* Ta(NtBu)(NMe2)3 adsorbed on α-cristobalite SiO2(101) with 4.9 single silanols per nm², coverage 0.61 per nm², intact: r2SCAN+rVV10 (remark: this method missed its lab check; at best metastable, as a reacted form is lower in r2SCAN+rVV10) adsorbate binding energy E_b (more negative = stronger binding) -1.18 eV